With r2SCAN on r2SCAN+rVV10 geometries, we obtain for a C atom (in C3H7O; bonded to H, O and 2 C) of reacted iPrOH (split into C3H7O (on Si) and H (on O)) on dried non-crystalline SiO$_{2}$ with strained, surface-exposed Si and free OH at an areal density of 1.4 nm⁻² (θ = 0.69 nm⁻²) (remark: one small patch, and a learned potential made the glass; the surface is metastable, as it has a lower form; other products may be lower) a C Bader charge (ground state) of 0.49 e, a Bader atomic charge q(C) in the core-hole final state, hole charge counted of -0.59 e and a ΔN$_{Bader}$ of the adsorbate (core-hole state minus ground state, overestimates charge transfer) of 0.10.
Calculations on a C atom (in CH3; bonded to 3 H, and to Al of the surface) of reacted GaMe3 (split into C2H6Ga (on F) and CH3 (on Al)) on F-terminated amorphous Al$_{2}$O$_{3}$ (7.2 F nm⁻²) (θ = 0.90 nm⁻²) with r2SCAN on r2SCAN+rVV10 geometries (remark: one small patch, and a learned potential made the glass; the surface is metastable, as it has a lower form; other products may be lower) yield a C Bader charge (ground state) of -0.67 e, a Bader atomic charge q(C) in the core-hole final state, hole charge counted of -1.34 e and a ΔN$_{Bader}$ of the adsorbate (core-hole state minus ground state, overestimates charge transfer) of 0.16.
With r2SCAN on r2SCAN+rVV10 geometries, we obtain for a C atom (bonded to 3 H and In, and to Hf of the surface) of intact adsorbed InMe3 on hydroxylated monoclinic HfO$_{2}$($\bar{1}$11) surface (2.3 terminal OH/nm², 2.3 bridging OH/nm²) (θ = 0.76 nm⁻²) a C Bader charge (ground state) of -0.45 e, a Bader atomic charge q(C) in the core-hole final state, hole charge counted of -1.23 e and a ΔN$_{Bader}$ of the adsorbate (core-hole state minus ground state, overestimates charge transfer) of 0.24.
Calculations on a C atom (bonded to 3 H and C) of intact adsorbed BuSH on bare Ru(0001) (coverage 0.99 per nm²) with r2SCAN on r2SCAN+rVV10 geometries (remark: at best metastable, as a reacted form is lower; the hole is probably overscreened in this small cell) yield a Bader atomic charge q(C) in the core-hole final state, hole charge counted of -1.11 e and a ΔN$_{Bader}$ of the adsorbate (core-hole state minus ground state, overestimates charge transfer) of 0.38.
Calculations on a C atom (in C3H9OSi; bonded to 3 H and Si; one of 3 alike) of reacted SiMe3(OMe) (split into C3H9OSi (on Si) and CH3 (on Si)) on bare Si(100), with buckled dimers (p(2×2)) (coverage 0.85 per nm²) with r2SCAN on r2SCAN+rVV10 geometries (remark: other products may be lower) yield a C Bader charge (ground state) of -0.70 e, a Bader atomic charge q(C) in the core-hole final state, hole charge counted of -1.41 e, a ΔN$_{Bader}$ of the adsorbate (core-hole state minus ground state, overestimates charge transfer) of 0.11 and a difference between the highest and lowest initial-state C 1s shifts of like atoms of 0.13 eV.
Calculations on a C atom (bonded to 2 C and O, and to Ti of the surface) of intact adsorbed hexafluoroacetylacetone (enol) on bare TiN(100) surface (θ = 0.86 nm⁻²) with r2SCAN on r2SCAN+rVV10 geometries (remark: at best metastable, as a reacted form is lower) yield a C Bader charge (ground state) of 0.20 e, a Bader atomic charge q(C) in the core-hole final state, hole charge counted of -0.58 e and a ΔN$_{Bader}$ of the adsorbate (core-hole state minus ground state, overestimates charge transfer) of 0.54.
With r2SCAN on r2SCAN+rVV10 geometries, we obtain for a C atom (in C6H15O3Si; bonded to 2 H, O and C; one of 3 alike) of reacted Si(OEt)4 (split into C6H15O3Si (on Al and Ru) and C2H5O (on Al and Ru)) on bare RuAl(110) surface (θ = 1.00 nm⁻²) (remark: other products may be lower) a C Bader charge (ground state) of 0.52 e, a Bader atomic charge q(C) in the core-hole final state, hole charge counted of -0.61 e, a ΔN$_{Bader}$ of the adsorbate (core-hole state minus ground state, overestimates charge transfer) of 0.58 and a difference between the highest and lowest initial-state C 1s shifts of like atoms of 0.20 eV.
With r2SCAN on r2SCAN+rVV10 geometries, we obtain for a C atom (bonded to 2 H and 2 C; one of 2 alike) of intact adsorbed BuSH on adsorbate-free CoSi$_{2}$(111) cut to expose an intact Si-Co-Si sandwich layer (θ = 0.91 nm⁻²) a C Bader charge (ground state) of 0.12 e and a difference between the highest and lowest initial-state C 1s shifts of like atoms of 0.35 eV.
Calculations on a F–B defect pair (F$_\text{C}$–B$_\text{Si}$) in 4H-silicon carbide (4H structure, net charge 0, at the C position with 4 Si atoms 1.89 Å away and the Si position with 4 C atoms 1.89 to 1.90 Å away) with r²SCAN yield an average net Bader charge of 2 carbon atoms at a distance of 1.9 Å from the defect centre of -2.61 e, a Bader charge of one C atom 2.3 Å from the defect center of -2.60 e, a Bader charge of one Si atom 2.6 Å from the defect center of 2.86 e, an average Bader charge of 2 Si atoms 2.8 Å from the defect center (lower-valued of 2 types at that distance) of 2.07 e, a Bader charge of one Si atom 2.8 Å from the defect center (higher value of the 2 types at that distance) of 2.71 e and an average net Bader charge of 2 carbon atoms at a distance of 3.1 Å from the defect centre of -2.75 e.
Calculations on a C atom (bonded to H and 2 O) of intact adsorbed HCOOH on (2×2) phase of fcc-site O on Ir(111) at 1/4 ML coverage (θ = 0.98 nm⁻²) with r2SCAN on r2SCAN+rVV10 geometries yield a C Bader charge (ground state) of 1.62 e, a Bader atomic charge q(C) in the core-hole final state, hole charge counted of 0.43 e and a ΔN$_{Bader}$ of the adsorbate (core-hole state minus ground state, overestimates charge transfer) of 0.85.
With r2SCAN on r2SCAN+rVV10 geometries, we obtain for a C atom (in C5H5Mg; bonded to H, 2 C and Mg; one of 5 alike) of reacted MgCp2 (split into C5H5Mg (on Co) and C5H5 (on Co)) on adsorbate-free Co (0001) facet (θ = 1.19 nm⁻²) (remark: other products may be lower) a C Bader charge (ground state) of -0.15 e.